DFT results

1. ordered Na₀.₈Li₀.₂Br (I4/mmm): DFT-PBEsol calculated energy band gap 3.92 eV
2. HfTiNbN₃ (I4mm): SevenNet-l3i5 (machine-learned potential) atomic volume 10.9 Å^3/atom
3. ordered Ga₀.₅Al₀.₅N (P3m1): DFT-PBEsol Debye temperature from elastic constants 727.8 K
4. SnSi₂O₆ (C222), pressure: 3 GPa: DFT-PBEsol lattice parameter a 5.189 Å, lattice parameter b 9.310 Å, lattice constant c 5.835 Å, volumetric mass density 3.191 g/cm3, mean nearest-neighbor separation 1.645 Å
5. ordered Cd₀.₇₅Zn₀.₂₅Te (Cm), +1.5% biaxial strain parallel to (001): DFT (LDA) reciprocal of the direction-averaged inverse hole effective mass 0.173 m0, total energy per atom referenced to zero strain 2.570 meV atom⁻¹, mean in-plane stress (negative in compression) 0.847 GPa
6. ordered Hg₀.₆₂₅Zn₀.₃₇₅S₀.₈₇₅Se₀.₁₂₅ (P3m1), -1.5% biaxial strain parallel to (11-20): PET-MAD-S 1.6 (machine-learned potential) total energy per atom referenced to zero strain 2.828 meV atom⁻¹, mean in-plane stress (negative in compression) -1.250 GPa
7. ordered Hf₀.₂Ti₀.₈N (I4/m), -1.5% biaxial strain parallel to (100): PET-OMat-S (machine-learned potential) total energy per atom referenced to zero strain 8.170 meV atom⁻¹, mean in-plane stress (negative in compression) -8.929 GPa
8. ordered In₀.₅Ga₀.₅P (R3m): r2SCAN+D4 reciprocal of the direction-averaged inverse hole effective mass 0.202 m0
9. ordered Hf₀.₇₅Zr₀.₂₅O₂ (Amm2): BLYP atomic volume 11.8 Å^3/atom
10. NaFeAsO₄ (Pnma): DFT-PBE (remark: not the ground state; without LO-TO splitting) highest phonon wavenumber at q = 0 (without LO–TO splitting) 769 1/cm
11. ordered In₀.₁₂₅Ga₀.₆₂₅Al₀.₂₅Se (P3m1), +3% biaxial strain parallel to (0001): DFT (LDA) calculated energy band gap 0.18 eV
12. Sc₃AlO₆ (Pm): DFT-PBEsol atomic volume 11.5 Å^3/atom